When CsK<sub>2</sub>YNb<sub>2</sub>O<sub>8</sub> [No. 156] is calculated with r2SCAN, the average volume per atom is 18.8 Å³/atom.

We ran r2SCAN on HfNF [No. 166] and found that its average volume per atom is 11.4 Å³/atom.